SnNb$_{2}$C MAX phase was studied in HSE06 hybrid DFT, where its formation energy equals -0.54 eV/atom.